Computed values

KRbAg2O4 (Amm2) was studied in DFT (r2SCAN), where its mean distance from K to its 6 nearest neighbours equals 2.832 Å.

PbCaKRbO4 (#10) was studied in DFT (r2SCAN), where its mean distance from K to its 6 nearest neighbours equals 2.865 Å and its mean distance from Rb to its 6 nearest neighbours equals 2.797 Å.